crystal & space group & system & theory & remark & top optical phonon [cm⁻¹] & measured \\
\hline
HfPbSi$_2$O$_8$ & I$\bar{4}$m2 & - & GGA-PBEsol & without LO-TO splitting & 974 & - \\
Sr$_3$SSe$_2$ & P$\bar{3}$m1 & under an applied pressure of 1 GPa & r²SCAN & without LO-TO splitting & 241 & - \\
LiHfIrPb & F$\bar{4}$3m & - & GGA-PBEsol & without LO-TO splitting & 360 & - \\
Sc6TaSbO2 & Fm-3m & on the lattice of Sc6TaNbO2 & GGA-PBEsol & without LO-TO splitting & 454 & - \\
CdHg2Zn3S6 & Pmm2 & - & r²SCAN & without LO-TO splitting & 314 & - \\
ScRh$_2$Pt & P4/mmm & - & HSE & without LO-TO splitting & 243 & - \\
YCuOS & P4/nmm & under an applied pressure of 5 GPa & AM05 & without LO-TO splitting & 568 & - \\
Heusler Co$_2$MnSb & Fm$\bar{3}$m & - & r²SCAN & without LO-TO splitting & 240 & - \\
SnSe & P3m1 & (0001) plane strained biaxially by -2.4% & rVV10 & doubtful: it relaxed to a cell whose proportions differ from the given one's by over 8%; without LO-TO splitting & 174 & - \\
Mo2CSi & P63/mmc & on the lattice of Ti2CSi & HSE12 & without LO-TO splitting & 617 & - \\
Lu$_2$Ge$_2$O$_7$ & C2/m & - & GGA-PBEsol & without LO-TO splitting & 951 & - \\
15R-SiC & - & under an applied pressure of 15 GPa & r²SCAN & without LO-TO splitting & 1006 & SiC (15R, R3m) at ambient pressure: highest zone-centre phonon 965 cm⁻¹ (Raman) \\
ZrTe$_2$ & R$\bar{3}$m & (0001) plane strained biaxially by +0.5% & BEEF-vdW & without LO-TO splitting & 201 & - \\
Cu$_2$Si & Fm$\bar{3}$m & - & vdW-DF3-opt1 & without LO-TO splitting & 332 & - \\
WVSiN & Pmm2 & - & GGA-PBEsol & without LO-TO splitting & 562 & - \\
SrCaNCl & R3m & - & PET-MAD-S 1.6 (machine-learned potential) & without LO-TO splitting & 404 & - \\
PdAuPtSn$_2$ & P3m1 & - & r²SCAN & without LO-TO splitting & 192 & - \\
GeTi$_3$C$_3$Sn & Amm2 & - & HSE & without LO-TO splitting & 627 & - \\
MoPt2-type VPt$_2$ & - & (010) plane strained biaxially by -0.75% & HSEsol & without LO-TO splitting & 249 & - \\
RbAlSi & P$\bar{6}$m2 & - & PET-OMAD-S (machine-learned potential) & without LO-TO splitting & 419 & - \\
Ta$_6$C$_5$ & C2/m & - & MACE-MPA-0 (machine-learned potential) & without LO-TO splitting & 685 & - \\
CaCdGe & P4/nmm & - & HSE & without LO-TO splitting & 185 & - \\
InGa$_3$As$_4$ & Pmm2 & (010) plane strained biaxially by -0.5% & PET-OMAD-S (machine-learned potential) & without LO-TO splitting & 257 & - \\
RuCu$_4$ & R$\bar{3}$m & - & HSE & without LO-TO splitting & 233 & - \\
Pb3SeTe2 & P-3m1 & - & GGA-PBEsol & without LO-TO splitting & 130 & - \\
HfZrLi$_2$ & P4mm & - & r²SCAN & without LO-TO splitting & 341 & - \\
PdGe & P2$_1$3 & under an applied pressure of 5 GPa & optB88-vdW & without LO-TO splitting & 179 & - \\
Cs$_2$NaInCl$_4$ & P2/m & - & GGA-PBEsol & without LO-TO splitting & 160 & - \\
MgHgO$_2$ & R$\bar{3}$m & - & HSE & without LO-TO splitting & 699 & - \\
LaMnSbO6 & P312 & - & GGA-PBEsol & without LO-TO splitting & 669 & - \\
CrMn2Si & Fm-3m & - & r²SCAN & without LO-TO splitting & 389 & - \\
Mn$_3$Zn$_2$Al & Cmmm & - & PET-OMat-S (machine-learned potential) & without LO-TO splitting & 304 & - \\